First-principles data

| compound | system | method | dipole moment [D] | mean static electronic polarisability [Å³] |
|---|---|---|---|---|
| gaseous PClBr2 | name: dibromochlorophosphine | ωB97M-V without VV10//ωB97X-D3(BJ) | 0.47 | 12.7 |